DFT results

r2SCAN predicts that MgAl$_{2}$TiO$_{6}$ (magnesium aluminum titanium oxide) in R3 (-3.6% uniaxial strain along [0001]) has a lowest Γ-point phonon frequency excluding acoustic modes (imaginary reported as negative) of 263.4 cm^-1. LDA gives intermetallic NbRh in P4/mmm (+0.8% biaxial strain in the (100) plane) a lowest Γ-point phonon frequency excluding acoustic modes (imaginary reported as negative) of 157.6 cm^-1.